r2SCAN predicts that MgAg2GeTe4(100) (I-42m) (9.5 Å film) has a surface energy of 0.56 J/m^2.
LDA predicts that AgCuNiSn(10-10) (R-3m) (3.8 Å film) (remark: doubtful: it includes the strain energy of another functional's geometry) has a surface energy of 1.64 J/m^2.
LDA gives the (100) surface of Au2Ag (Pnma) (5.8 Å film) (remark: doubtful: it includes the strain energy of another functional's geometry) a surface energy of 1.40 J/m^2.
HSE06 gives the (110) surface of Ir4Ni5 (I4/mmm) (16.5 Å film) (remark: doubtful: it includes the strain energy of another functional's geometry) a surface energy of 2.67 J/m^2.